Calculated properties

MgBe2Se3 (space group Cc) / r²SCAN+rVV10 / formation enthalpy: -1.1 eV per atom
langbeinite (K2Mg2(SO4)3), (100) surface / r²SCAN / ionization potential: 6.6 eV
Co2AlGe2 (space group P-3m1) / r²SCAN+rVV10 / minimum Grüneisen parameter of zone-center modes above 50 cm⁻¹: 1.27 / mode Grüneisen parameter of the highest-frequency zone-center phonon: 1.63 / dω/dP of the highest Raman-active mode: 3.64 cm⁻¹ per GPa / frequency shift per unit pressure of the highest Gamma-point phonon: 3.57 cm⁻¹ per GPa / highest Γ-point phonon frequency without LO–TO splitting: 376 cm⁻¹ / B (hydrostatic compression): 172 GPa
GeTe3O8 (space group Ia-3) / r²SCAN / density: 5.96 g/cc / decomposition energy (negative if stable): 29 meV/atom / atomization energy per atom: 4.01 eV per atom